Simulation summary

Au2Pd3Sr [P6/mmm], La atom occupying a Sr lattice site, on 1 of 6 sublattice sites by DFT-HSE06 -> DOS within ~0.4 eV of EF 0.307 states/eV per atom
ScCu9In2 [C2/m] by DFT (LDA) -> DOS within ~0.4 eV of EF 0.474 states/eV per atom
La5Ge2Sb [Fmmm], In atom occupying a Ge lattice site (site 2 of 2), on 1 of 8 sublattice sites by DFT-PBEsol -> DOS within ~0.4 eV of EF 1.097 states/eV per atom
Cu2Ag [P-3m1], Cd atom occupying an Ag lattice site, on 1 of 9 sublattice sites by SG4 -> DOS within ~0.4 eV of EF 0.309 states/eV per atom
YSc2Hf3N6 [C2/m] by r²SCAN-L -> DOS within ~0.4 eV of EF 0.217 states/eV per atom
HfSc4Y [Amm2], Ti atom occupying an Y lattice site, on 1 of 6 sublattice sites by DFT-HSE06 -> DOS within ~0.4 eV of EF 1.116 states/eV per atom
Y4AsP2 [P21/m], neutral P-on-As antisite defect, supercell size: 28 atoms by DFT-PBEsol -> DOS within ~0.4 eV of EF 0.586 states/eV per atom
InHf4Te8 [R-3m], neutral In vacancy defect, supercell size: 52 atoms by r²SCAN+rVV10 -> DOS within ~0.4 eV of EF 0.304 states/eV per atom